Simulation summary

Task: estimate the HSE06 ΔSCF on r2SCAN+rVV10 geometries result for an N atom (in H7NSi3; bonded to 3 Si) of reacted trisilylamine (split into H8NSi3 (on Hf and O) and H (on Hf)) on pristine monoclinic HfO2(001) (θ = 0.95 nm⁻²) (remark: not checked against measurements; the surface is metastable, as it has a lower form; other products may be lower).
Answer: EB(N 1s) − EB(N 1s of N bonded to 3 Si in gas-phase SiH3(NSi2H6)) -0.74 eV